Simulation summary

r²SCAN+rVV10//rev-vdW-DF2 run on CN(a) → C(a) + N(a) step on an Al3Ti(110) slab with Al termination (remark: the same calculation in rev-vdW-DF2 missed its lab check) finished: forward activation barrier from the adsorbed reactant = 1.03 eV
optB88-vdW//rev-vdW-DF2 run on SiHBr3 adsorbate on (021)-oriented C49 TiSi2 terminated by its Si plane (lattice constants a < c < b) (remark: the same calculation in rev-vdW-DF2 missed its lab check) finished: adsorption energy ΔE_ads (exothermic negative) = -0.54 eV, E_f [HBr(g)/SiH4(g)/H2(g) reference] = -2.90 eV